intermetallic Pd3Pt3In2 in Pmmm
functional: r²SCAN
remark: metallic, and in good metals electrons carry most of the heat
B/G: 3.64
longitudinal sound velocity: 4.19 km/s
transverse speed of sound: 1.88 km/s
average elastic wave velocity v_m: 2.12 km/s
θ_D: 250 K
κ_min: 0.69 W m-1 K-1

Sc4Ru2In5 in P2/m
functional: r²SCAN
ε_2^inter(3 eV): 13
ε_2^inter(5 eV): 7.7

intermetallic ScSn2 in I41/amd
functional: r²SCAN
PDOS(E_F) of scandium 3d orbitals per eV per atom of Sc: 0.70
PDOS(E_F) of tin 5s orbitals per eV per atom of Sn: 0.053
PDOS(E_F) of tin 5p orbitals per eV per atom of Sn: 0.28

BiCrO4F in C2/m
functional: r²SCAN
hole mass 7° off [101]: 1.2 m_0
hole mass 12° off [10−1]: 4.3 m_0
b-axis hole effective mass: 8.0 m_0

Cs2LaUSe4 in P2/m
functional: r²SCAN+rVV10 shifted to the HSE06 gap
calculated absorption onset relative to the band gap: 0.07 eV
direct optical absorption onset E_onset at 10 μm⁻¹: 3.66 eV
coefficient of direct absorption for 589 nm light: 3.4 per μm
ideal solar cell efficiency for a 0.5 μm thick absorber with direct absorption only: 28.1 %

barium manganese tantalum oxide (Ba2MnTaO6) in Pnma
functional: r²SCAN+U
magnitude of the Mn spin magnetic moment with spin-orbit coupling: 3.38 μB

RbPtAtO6 in P312
functional: r²SCAN
energy above hull (E_hull): 82 meV per atom
theoretical density: 6.17 g cm⁻³
E_form (SOC): -0.615 eV/atom

intermetallic Au2Zn2Al in Pmmn
functional: r²SCAN
volume: 17.3 Å³ per atom

Na2Mn2(C2O4)(SO3)2·2H2O in C2/c
functional: r²SCAN+U+rVV10 shifted to the HSE06 gap
refractive index n along [010] at λ = 589 nm: 1.60
index of refraction at 589 nm for light polarized perpendicular to the ab-plane: 1.65
refractive index along the a axis at 589 nm: 1.69

CoCO3 in Pnma
functional: r²SCAN+U shifted to the HSE06 gap
refractive index along the a axis at 589 nm: 1.72
refractive index n along [010] at λ = 589 nm: 1.88
refractive index for 589 nm light polarised parallel to the c-axis: 1.85
observed: CoCO3 (R-3c): refractive index 1.855 (at 589 nm, in the basal plane, 298 K); CoCO3 (calcite type, R-3c): refractive index 1.6 (at 589 nm, along c)

Mn3Fe3P4O16 in P21
functional: r²SCAN+U
number of 3d electrons per manganese atom in filled states: 5.2
VBM-referenced center of mass of the occupied Mn 3d partial DOS: -2.57 eV
number of 3d electrons per iron atom in filled states: 6.2
VBM-referenced center of mass of the occupied Fe 3d partial DOS: -3.22 eV
number of 3p electrons per phosphorus atom in filled states: 1.0
VBM-referenced center of mass of the occupied P 3p partial DOS: -6.59 eV

yttrium rhodium zinc germanide (YRhZnGe2) in I-4m2
functional: r²SCAN
PDOS(E_F) of yttrium 4d orbitals per eV per atom of Y: 0.51
PDOS(E_F) of rhodium 4d orbitals per eV per atom of Rh: 0.50
PDOS(E_F) of zinc 3d orbitals per eV per atom of Zn: 0.015
PDOS(E_F) of germanium 4s orbitals per eV per atom of Ge: 0.025
PDOS(E_F) of germanium 4p orbitals per eV per atom of Ge: 0.22

potassium hafnium sulfide (KHfS3) in C2/c
functional: r²SCAN+rVV10 shifted to the HSE06 gap
RI at 589 nm (vibration direction 6° from a): 2.31
refractive index n along [010] at λ = 589 nm: 2.41
589 nm index of refraction with vibration direction nearly normal to (001): 2.56

C16H22O2 in P-1
functional: r²SCAN+rVV10
ΔE_f: -0.15 eV/atom

silver chromium oxide (Ag2CrO4) in Fddd
functional: r²SCAN with spin–orbit coupling
spin splitting ΔE_VB: 0.00 meV
valence-band spin-splitting coefficient α: 0.00 eV Å
conduction-band spin splitting Δ_c: 0.00 meV
spin-splitting strength α in the conduction band: 0.00 eV Å

AgPdInO4 in Imma
functional: r²SCAN
11 component of the elastic stiffness tensor in Voigt notation: 181 GPa
12 component of the elastic stiffness tensor in Voigt notation: 101 GPa
13 component of the elastic stiffness tensor in Voigt notation: 103 GPa
22 component of the elastic stiffness tensor in Voigt notation: 221 GPa
23 component of the elastic stiffness tensor in Voigt notation: 135 GPa
33 component of the elastic stiffness tensor in Voigt notation: 161 GPa

intermetallic MgAuGa5 in P4/mmm
functional: r²SCAN
PDOS(E_F) of gold 5d orbitals per eV per atom of Au: 0.12
PDOS(E_F) of gallium 4s orbitals per eV per atom of Ga: 0.13
PDOS(E_F) of gallium 4p orbitals per eV per atom of Ga: 0.29

Rb3PmSm2S6 in C2/m
functional: r²SCAN+rVV10
b-axis hole effective mass: 0.65 m_0
hole effective mass along the a axis: 0.65 m_0
hole effective mass perpendicular to the ab plane: 3.9 m_0

NbDySrBaO6 in P-1
functional: r²SCAN
remark: 4f levels left out
energy above hull (E_hull): 13 meV per atom
theoretical density: 6.54 g cm⁻³

intermetallic Co5RhIr4 in P-1
functional: r²SCAN
45 component of the elastic stiffness tensor in Voigt notation: 2.6 GPa
46 component of the elastic stiffness tensor in Voigt notation: 32.5 GPa
56 component of the elastic stiffness tensor in Voigt notation: 21.9 GPa

Ag3BO3 in P63/mmc
functional: r²SCAN+rVV10
mean Bader basin volume V_Bader of Ag: 18.8 Å3
mean Bader basin volume V_Bader of B: 1.5 Å3
mean Bader basin volume V_Bader of O: 12.4 Å3

manganese oxide (Mn15O28) in P-1
functional: r²SCAN+U
minimum manganese–oxygen bond distance d_min: 1.85 Å

lanthanum uranium selenide (La2USe5) in Pnma
functional: r²SCAN+rVV10
volume: 26.3 Å³ per atom

Sr3Sc2Bi4 in C2/m
functional: r²SCAN+rVV10
unscreened free-carrier plasma energy ħω_p: 1.39 eV
minimum unscreened plasma energy over polarizations: 0.56 eV
lowest-energy plasmon: 12.40 eV
solar absorptance α_s (opaque): 64 %
T_vis of a 10 nm film: 39 %
hyperbolic bandwidth: 0.11 eV

cesium copper manganese iodide (CsCuMn2I8) in P-3
functional: r²SCAN+U+rVV10
magnetization: 0.21 T
spin polarization P at the Fermi energy: 100 %

thallium yttrium uranium selenide (Tl3Y2USe6) in C2/m
functional: r²SCAN+rVV10
total magnetic moment per atom: 0.00 μB per atom

intermetallic MgMnPt2 in P4/mmm
functional: r²SCAN
volume: 15.1 Å³ per atom

VK2Br4Cl2 in C2/m
functional: r²SCAN+U+rVV10
electron density-of-states effective mass: 3.6 m_0
300 K effective density of conduction-band states N_C: 1.7e+20 cm^-3
separation between the lowest conduction band and the next one of the same spin: 0.05 eV
hole mass: 1.3 m_0
density of states effective mass of holes: 2.1 m_0
effective density of states in the valence band at 300 K: 7.8e+19 cm^-3

scandium magnesium silicide (Sc2MgSi2) in P4/mbm
functional: r²SCAN
ε_2^inter(0.5 eV): 30
ε_2^inter(0.75 eV): 25
ε_2^inter(1 eV): 24
ε_2^inter(1.25 eV): 22
ε_2^inter(1.5 eV): 17
ε_2^inter(2 eV): 23

intermetallic Lu6Zn23 in Fm-3m
functional: r²SCAN
interstitial electron count per f.u.: 0.02

CaAl2(CO3)2(OH)4·4H2O in P-1
functional: r²SCAN+rVV10
mean Bader basin volume V_Bader of Ca: 11.6 Å3
mean Bader basin volume V_Bader of Al: 3.1 Å3
mean Bader basin volume V_Bader of H: 1.6 Å3
mean Bader basin volume V_Bader of C: 3.1 Å3
mean Bader basin volume V_Bader of O: 15.0 Å3

Cr3RhN in Pm-3m
functional: r²SCAN
total magnetic moment per atom: 0.00 μB per atom